DFT results

GeTiTe$_{3}$, I at the Te position (ITe) in a sheet, site fraction 1/24
functional: r²SCAN
vertical distance between the top and bottom atoms: 4.045 Å
⟨d$_{NN}$⟩ (dopant site, 3-fold coordination): 2.932 Å